Calculated properties

## B4 N4 Nb1 O6 Sn2 V1 (#149)
DFT-r2SCAN results
net magnetization: 0.0 μB per atom

## As4 Ge1 Na2 Sn3 (#8)
r²SCAN+rVV10 results
V/N: 25 A^3/atom

## Ga10 P9 Sb1 (#8)
r²SCAN+rVV10 results
G-modulus: 54 GPa
elastic modulus: 133 GPa

## lithium copper gallium oxide LiCuGa2O4 (#7)
DFT-HSE06 results
theoretical min. direct gap: 1.71 eV
theoretical band gap including spin-orbit coupling: 1.61 eV

## C1 N1 Th1 (#12)
DFT-r2SCAN results
bulk modulus: 106 GPa

## Ti3W3Be4Si2 (Amm2)
DFT-r2SCAN results
formation energy from the elements: -0.4 eV atom⁻¹

## K-Pd compound KPd2 (#227)
DFT-r2SCAN results
net magnetization: 0.0 μB per atom

## C6 Hf3 N3 Ta5 (#162), (0001) slab
DFT-r2SCAN results
surface energy per unit area: 1.3 J m-2